Simulation summary

We ran rev-vdW-DF2 on orthorhombic SrGaBi (010) in Pnma (9.7 Å thick film) and found that its EA is 3.73 eV.

When a (010)-oriented film of plumbic oxide (roughly 15 angstroms thick) is calculated with HSE12+SOC, the EA is 7.52 eV.

When the (100) surface of ThTlTe2Br in P21/m (9.1 Å film) is calculated with HSE06, the EA is 4.24 eV.

When a 2D slab of monoclinic CaMnCl6 in C2 (1-layer) is calculated with HISS, the EA is 6.33 eV.

We ran r2SCAN on the (100) surface of Ba2CdAsBi in Cmc21 (7.1 Å film) and found that its EA is 3.08 eV.

We ran r2SCAN on hexagonal lead monoselenide (10-10) in P6_3/mmc (14.6 Å thick film) and found that its EA is 4.22 eV. In the lab, PbSe (Fm-3m) shows an electron affinity of 4.2 eV.

When the (10-10) surface of NaLuO2 in R-3m (9.5 Å film) is calculated with HSE06, the EA is 2.08 eV.

When the (010) surface of MgCd2O3 in Cc (15.6 Å film) is calculated with r2SCAN, the EA is 4.51 eV.

When the (100) surface of MgAl2GeO6 in C2/c (7.9 Å film) is calculated with HSE06, the EA is 3.63 eV.

We ran PBEsol on rhombohedral NaLi4NBr2 (11-20) in R-3m (7.6 Å thick film) and found that its EA is 2.24 eV.

We ran HSE06 on tetragonal ordered AgIn0.5Ga0.5Te2 (100) in I-42m (15.7 Å thick film) and found that its EA is 3.85 eV.

We ran PBEsol on tetragonal ordered Rb0.8K0.2F (100) in I4/mmm (7.9 Å thick film) and found that its EA is 0.86 eV.

When trigonal MgZn2N2 (11-20) in P-3m1 (8.3 Å thick film) is calculated with r2SCAN, the EA is 4.43 eV.

We ran HISS on the (100) surface of Rb2MnHgCl6 in Fm-3m (7.2 Å film) (remark: not the ground state; doubtful: the run may have ended in a false, metastable or unconverged electronic or spin state) and found that its EA is 5.68 eV.

We ran PBEsol on the (100) surface of In4SnTe5 in I4/mmm (4.4 Å film) and found that its EA is 4.32 eV.

We ran vdW-DF2 on a neutral magnesium-on-tin antisite (site 3 of 4) in a sheet of ordered Mg0.5Zn0.5Sn2O3 (36-atom supercell) (remark: doubtful) and found that its EA is 3.14 eV.